Simulation summary

| compound | case | theory | remark | domain-wall motion barrier without the defect, for the same wall area [eV] |
|---|---|---|---|---|
| Hi• bound to lattice nitrogen at the (21-30) 180° domain boundary of wurtzite AlN | IDB* with kinks 2.5 u.c. apart, migration step = shift of the existing kinks, q = +1, A_wall = 123 Å² per defect | r2SCAN on r2SCAN+rVV10 geometries | not checked against measurements | 1.519 |
| tetragonal PbTiO3 with W replacing Ti at a head-to-tail 90° (101) domain wall | q = +2, defect site (0.5, 0.5, 0.5) in the nonpolar parent cell, 89 Å² of wall per defect | r2SCAN on r2SCAN+rVV10 geometries | not checked against measurements; a lower bound | 0.047 |